Ag on Zn's site next to Li on Zn's site in wurtzite ZnO (P63mc) (charge 0, spin 1, about Cs symmetry, nucleus: Zn with 4 O at 1.95 to 2.01 Å, 3.26 Å from the atom with the most spin) was studied in DFT-HSE06 (remark: the isotropic part lacks core polarization), where its isotropic hyperfine coupling constant of ⁶⁷Zn equals -5.27 MHz and its axial hyperfine parameter b(⁶⁷Zn) (where A∥ = a + 2b) equals 0.58 MHz.